1. OH⁻-induced Si–Si cleavage of Si(SiH3)(OH)2-SiH3 in water (cluster model for Si), plus 3 explicit H2O, etchant conc. 1 M, proceeding associatively: LC-ωPBE-D3(BJ)/SMD//B3LYP-D4 (remark: this method missed its lab check) Gibbs energy ΔG of the post-reactive complex relative to the reactants at infinite separation (25 °C) -109.3 kJ mol⁻¹
2. a-InGaZnO4, pristine, quenched model 6: HSE06 ΔSCF on r2SCAN geometries (remark: such values missed their lab check; a learned potential made the glass) change in the average core-level separation Eb(O 1s) − Eb(In 3d) compared with the In2O3 crystal 0.14 eV, shift of the average ΔBE (O 1s − Ga 2p) from its value in crystalline β-Ga2O3 -0.24 eV, change in the average core-level separation Eb(O 1s) − Eb(Zn 2p) compared with the ZnO crystal -0.34 eV
3. amorphous SiO2 with a surface OH concentration of 4.1 × 10¹⁴ cm⁻², etch step (*O)2SiF(OH) + HF(g) → (*O)2SiF2 + H2O(g) (HF replacing OH), one Si at the site coordinated before the step to F at 1.59 Å and O at 1.59, 1.61 and 1.63 Å, 1.45 nm² simulation cell: transition-state theory on r2SCAN+rVV10 (remark: this method missed its lab check on barriers; one patch of a glass that a learned potential made; one site of one small amorphous model; the reference surface relaxed to a lower form; the surface is metastable, as it has a lower form) base-10 logarithm of the forward rate per unoccupied site in s⁻¹, from the gas at 1 Torr, 25 °C -3.5, base-10 logarithm of the forward rate per unoccupied site in s⁻¹, from the gas at 1 Torr, 250 °C -1.1, base-10 logarithm of the forward rate per unoccupied site in s⁻¹, from the gas at 1 Torr, 600 °C 0.3, log10 k (k in s⁻¹) at 25 °C, starting from the adsorbed state -1.8, log10 k (k in s⁻¹) at 250 °C, starting from the adsorbed state 4.1, log10 k (k in s⁻¹) at 600 °C, starting from the adsorbed state 7.2
4. elementary step H2* → 2H* on Ru(0001) with a H precoverage of 13.8 × 10¹⁴ atoms/cm², slab area 1.02 × 10⁻¹⁴ cm² per cell: r2SCAN+rVV10//rev-vdW-DF2 (remark: not checked against measurements) ΔE of reaction with adsorbates at infinite separation -0.80 eV
5. chlorinated m-HfO2(-111) (2.3 terminal Cl/nm², 6.9 bridging Cl/nm²), MoOCl4 adsorbed, 1.31 nm² of surface per supercell: transition-state theory on ωB97M-V//r2SCAN+rVV10 (remark: not checked against measurements; includes the strain of a crowded layer) Arrhenius parameter Ea of molecular desorption at 250 °C 0.60 eV, base-10 logarithm of the rate constant for desorption of the intact molecule in s⁻¹ at 150 °C 9.6, base-10 logarithm of the rate constant for desorption of the intact molecule in s⁻¹ at 250 °C 11.0, base-10 logarithm of the rate constant for desorption of the intact molecule in s⁻¹ at 350 °C 12.0, base-10 logarithm of the rate constant for desorption of the intact molecule in s⁻¹ at 450 °C 12.6
6. Rh (Fm-3m, #225), N_i, supercell size: 108 sites: r2SCAN meta-GGA net Bader charge of nitrogen -0.88 e, minimum N-Rh distance 2.01 Å, number of atoms in the first coordination shell around N 6, Ω_rel 8.7 Å³, hydrostatic component of the elastic dipole, Tr(P)/3 15.2 eV
7. Al2O3 on SiO2 (both amorphous), Si atom (bonded to 3 O at 1.64 to 1.72 Å and 1 Al at 2.58 Å; 1.3 Å from the defect's centre; 0.2 Å into the amorphous SiO2 from the interface) at an O vacancy (charge 0; 0.5 Å into the amorphous SiO2 from the interface) in a stack: r2SCAN ΔSCF on HSE06 geometries (remark: atoms' shifts narrowly missed their lab check; one small model of the interface; the frozen core made Si's shifts 12% too large in test molecules) Si 2p chemical shift from the average binding energy in the bulk-like region of the amorphous SiO2 in the absence of the defect -0.91 eV
8. near-interface As dangling bond with two As-Ga back bonds in Al2O3/As-terminated GaAs(001), 0.7 Å into the GaAs from interface 1, the upper As-terminated (001) face of GaAs against Al2O3, total charge 0, reaction: among the atoms of As• + H2O, a step that breaks O-H and forms As-H and Al-O: LC-ωPBE (remark: one path at one site in one model; the reactants have a lower arrangement; not checked against measurements) IS energy referenced to the separated reactants, neutral dangling bond and gas-phase H2O -0.80 eV
9. WF6 adsorbed on Ir(111), with a quarter layer of O in fcc hollows (2×2), coverage 0.98 per nm², intact: rev-vdW-DF2 (remark: partly dissociated, with a bond stretched by over 18%; a bond of the surface opens) d_min(W_ads-O_surf) 1.80 Å
10. the gas-phase dissociation Zr(NEtMe) → Zr + NEtMe: B2GP-PLYP-D3(BJ)//ωB97X-D3(BJ) (remark: not checked against measurements; a ground state's spin is unsure; an atom's spin-orbit lowering may be too small) bond cleavage energy at 0 K 3.51 eV
11. gaseous GeMe2(vinyl), name: dimethyl(vinyl)germanium: ωB97X-D3(BJ) E_ZPE 3.140 eV
12. LuCoC2 (lutetium cobalt carbide) (Amm2, #38), r2SCAN-optimized geometry with lattice parameters a < b < c: r2SCAN with spin–orbit coupling ballistic conductance per unit area across the (001) plane 0.272 ×10¹⁵ S/m², ballistic conductance per unit area across the (100) plane 0.451 ×10¹⁵ S/m², ballistic conductance per unit area across the (010) plane 0.247 ×10¹⁵ S/m², ballistic conductance per unit area across the (110) plane 0.399 ×10¹⁵ S/m², ballistic conductance per unit area across the (101) plane 0.421 ×10¹⁵ S/m², ballistic conductance per unit area across the (011) plane 0.291 ×10¹⁵ S/m²
13. polar orthorhombic (Pca21) HfO2 with Pb on 6.25% of the cation sites and compensating vacancies on 3.12% of the O sites, stress-free, one quasi-random Hf30Pb2O62 cell, uniform polarization reversal through the tetragonal structure: r2SCAN meta-GGA (remark: not checked against measurements; the tetragonal structure is distorted) barrier height for polarization switching 88.8 meV per formula unit, energy difference between the reversed and initial states at fixed dopant positions 85.5 meV per formula unit, half of the polarisation reversal 2P_s along the c-axis 40.5 μC/cm²
14. aqueous GeH2(OH)-SGeH3 + HF reaction (Ge–S cleavage, GeS2 cluster model), plus 3 explicit H2O, etchant conc. 1 M, proceeding associatively: ωB97M-V/SMD//B3LYP-D4 (remark: this method missed its lab check) ΔE_elec of the reactant complex vs. separated reactants -32.6 kJ mol⁻¹, ΔE_elec of TS1 (Ge–F formation, 2 H transfers) vs. separated reactants 5.8 kJ mol⁻¹, relative electronic energy of the adduct intermediate (separated reactants set to zero) -2.8 kJ mol⁻¹, electronic energy of the second transition state (Ge–S bond breaking with hydrogen transfer) with respect to the isolated reactants 26.7 kJ mol⁻¹, E_elec(PC) rel. to isolated reactants -16.6 kJ mol⁻¹
15. diamond cubic Si (Fd-3m), Au on Si's site next to interstitial F, net spin 0 μB at charge +2 and 1 μB at charge +1: r2SCAN meta-GGA (remark: it has rearranged away from the named sites; one charge would lose its carrier to a band; such barriers missed their lab check, and real ones can be far lower) ΔEb for e⁻ capture (Marcus), initial charge state +2 2.14 eV, classical hole-capture energy barrier from the crossing of the configuration-coordinate curves, initial charge +1 0.05 eV, Marcus hole-capture barrier, q = +1 0.05 eV
16. clean (110) surface of tungsten, surface W atom (bonded to 10 W, and to N of the adsorbate; 0.1 Å above the adsorbate-free surface's top heavy atom; one of 2 alike) beside intact adsorbed N2H4, coverage = 0.88/nm2: PBEsol ΔSCF on r2SCAN+rVV10 geometries (remark: its lab check passed, but had no case like this) binding energy of the W 4f7/2 photoemission line (zero at the Fermi level, calibrated using one measured line) 31.27 eV, W 4f7/2 core-level shift with respect to the substrate line -0.12 eV
17. gaseous AlMe(iPr), name: isopropyl(methyl)aluminium: ωB97X-D3(BJ) min. Al-C distance (centre to ligand) 1.971 Å, longest centre–ligand distance r_max(Al–C) 1.988 Å, bond angle ∠(C–Al–C) 116 degrees
18. the aqueous reaction H3PO4 + Y(OH)2(OY(OH)2(H2O))(H2O) → Y(OH)2(OP(O)(OH)2)(H2O) + Y(OH)3(H2O), undissociated molecules at 1 mol/L in pure water, no explicit solvent: LC-ωPBE-D3(BJ)/SMD//B3LYP-D4 (remark: checked against only a few measurements) ΔG of reaction (25 °C) -37.7 kJ mol⁻¹
19. β-Si3N4 (P6_3/m, #176), P_Si-Ge_Si associate, charge +1, C1 symmetry, atom: the defect's P, with 4 N as neighbours: PBEsol at r2SCAN's lattice highest single-atom vibrational wavenumber with all other atoms frozen 643 cm-1
20. halite-type ZnO with calcium replacing 33.3% of the host cations, cell and ions relaxed to zero stress, single Zn32Ca16O48 SQS cell: HSE06 on r2SCAN+rVV10 geometries (remark: not checked against measurements) valence-band maximum relative to that of the wurtzite phase, aligned at the anions 0.15 eV, ΔEc relative to wurtzite (anion-aligned) 0.37 eV
21. a-InZnO (In:Zn = 1:5), O atom (neighbours Zn at 1.99 Å (which has 3 O), Zn at 2.03 Å (4 O), Zn at 2.06 Å (4 O), In at 2.24 Å (6 O); 2.49 Å from the defect) with the most spin in its sphere at interstitial H (charge 0; as H on metal; nearest metals Zn at 1.7 Å, Zn at 1.7 Å, In at 2.8 Å, Zn at 3.0 Å and In at 3.0 Å): r2SCAN meta-GGA (remark: a learned potential made the glass; the structure isn't a minimum in HSE06; this form is never the stable one in HSE06) s contribution to the local spin moment in the PAW sphere 0.003 electrons, p component of the local spin magnetization in the PAW sphere 0.168 electrons
22. oxygen vacancy in amorphous mixed Ga–Zn oxide, metal ratio Ga:Zn = 1:5, structure 3, 150 atoms per cell, EF = EC, μ = ½E(O2): HSE06 hybrid DFT (remark: a learned potential made the glass; not checked against measurements) ΔEf(min) + ΔEm(long-range) for charge state +2 4.70 eV
23. gas-phase fragmentation of InHCl2⁺ to Cl⁺ and neutral InHCl: ωB97M-V//ωB97X-D3(BJ) (remark: not checked against measurements) 0 K dissociation energy 6.41 eV
24. aqueous cleavage of the Si-N bond of SiH2(NH2)-NHSiH3 (a cluster model of hydrogen-rich nitride or polysilazane) by F⁻, plus 3 explicit H2O, etchant conc. 1 M, proceeding associatively: DLPNO-CCSD(T)/CBS//B3LYP-D4 plus ωB97M-V/SMD solvation (remark: this method missed its lab check) Gibbs free energy of the third intermediate (adduct) relative to the separated reactants at 25 °C 35.3 kJ mol⁻¹, ΔG‡ of TS4 (H transfer) measured from the separated reactants at 25 °C 58.1 kJ mol⁻¹, Gibbs free energy of the fourth intermediate (adduct) relative to the separated reactants at 25 °C 49.6 kJ mol⁻¹, Gibbs free energy at 25 °C of the fifth transition structure (breaking Si–N bond) referenced to the infinitely separated reactants 51.8 kJ mol⁻¹, Gibbs energy ΔG of the post-reactive complex relative to the reactants at infinite separation (25 °C) 1.0 kJ mol⁻¹
25. α-Al2O3 (R-3c), interstitial Co, net spin 2 μB at charge +1 and 1 μB at charge 0: r2SCAN meta-GGA (remark: one charge is never the lowest (negative U); from an extrapolated curve; such values missed their lab check) Franck–Condon relaxation energy in charge state 0 after a vertical transition from charge state +1 2.40 eV, Huang–Rhys factor on the q = 0 potential energy surface, starting from the q = +1 structure 70
26. RuAl intermetallic (Pm-3m, #221), under uniaxial tension along [221], all other stress components relaxed: r2SCAN meta-GGA (remark: run without spin, though a magnetic state lies lower at the highest stress; past the first instability in r2SCAN) transverse strain perpendicular to the loading direction and to [1-10] at 15% tensile strain -4.1 %, transverse strain perpendicular to the loading direction and to [1-10] at 17.5% tensile strain -4.7 %, transverse strain perpendicular to the loading direction and to [1-10] at 20% tensile strain -5.2 %, transverse strain perpendicular to the loading direction and to [1-10] at 22.5% tensile strain -5.8 %
27. gas-phase dissociation HfCp(OH)2 → Hf(OH)2 + Cp: B2GP-PLYP-D3(BJ)//ωB97X-D3(BJ) (remark: not checked against measurements) bond cleavage energy at 0 K 4.33 eV
28. CoSi2 (cobalt silicide) (Fm-3m, #225), Co diffusion via vacancies, self-diffusion: r2SCAN meta-GGA ground-state relaxation volume -3.7 Å³, relaxation volume ΔV_rel at the transition state 2.9 Å³
29. reaction MoO2I2(g) + 3/2 N2H4(g) → Mo(s) + 3/2 N2(g) + 2 H2O(g) + 2 HI(g): CCSD(T) with measured sublimation enthalpies enthalpy of reaction at 298 K -2.01 eV
30. TiBr4* → TiBr3* + Br* on Si-terminated TiSi(210) (b < c < a): rev-vdW-DF2 (remark: this method missed its lab check) activation energy from the adsorbed reactant 0.13 eV, Ea,app (from the gas-phase reactant) -2.39 eV
31. tetragonal SrTiO3 (I4/mcm), vacancy of O next to a vacancy of Ti, charge -1, spin 1/2, on the O site with 4 Sr and 2 Ti at a mean 2.49 Å, about C1 symmetry, nucleus: O with 2 Ti at 1.88 to 2.08 Å and 2 Sr at 2.74 to 2.75 Å, 2.32 Å from the atom with the most spin: HSE06 hybrid DFT (remark: this charge is never the stable one; some of the distortion may be the host's own) ¹⁷O A-tensor eigenvalue of smallest magnitude -5.65 MHz, oxygen-17 hyperfine interaction tensor eigenvalue with the middle absolute value -6.82 MHz, largest-magnitude principal value of the ¹⁷O hyperfine tensor -125 MHz, core spin-polarisation contribution to A_iso(¹⁷O) 34.5 MHz
32. zinc-blende SiGe, F_i, an ordered alloy, charge 0, spin 1/2, about Cs symmetry, nucleus: Si with 4 Ge at 2.38 to 2.40 Å, 5.51 Å from the atom with the most spin, mean of 2 alike: DD-PBE0 on HSE06 geometries (remark: this charge is never the stable one; the isotropic part lacks core polarization) ²⁹Si isotropic hyperfine coupling constant -30.1 MHz, anisotropic ²⁹Si hyperfine constant b (A∥ = a + 2b) -2.33 MHz